Task: estimate the PBE result for carbon at the nitrogen position in As1 Ga1 In1 N1 (R3m, rhombohedral) (substituted fraction x = 1/7).
Answer: energy of substitution 1.5 eV